HF on the bare copper (110) surface, 0.93 intact molecules per nm²
functional: r2SCAN+rVV10
shortest bond from adsorbate F to surface Cu: 2.35 Å
largest change in F-H bond length on adsorption: 0.026 Å